Calculated properties

| Crystal | Symmetry | Theory | Cohesive energy by the RPA [eV per atom] | Formation energy by the RPA [eV per atom] | measured |
|---|---|---|---|---|---|
| Li2SiO3 | Cmc21 | the RPA on formation and cohesion (on r2SCAN's orbitals) | 5.24 | -2.79 | formation enthalpy = -1648.1 kJ/mol (298 K) |